compound; case; method; shortest Ti-N distance to the leaving ligand in the reactant [Å]; longest Ti-N bond length to the leaving ligand in the reactant [Å]; total Wiberg-Mayer bond order to the leaving ligand; atoms-in-molecules (AIM) charge on the leaving ligand in the reactant [e]; De (frozen fragment geometries) [kJ mol⁻¹]
gas-phase reaction TiCl3(iPr-amd) → TiCl3 + iPr-amd; iPr-amd: N,N'-diisopropylacetamidinato; PBE0-D3(BJ); 2.024; 2.066; 1.20; -0.41; 444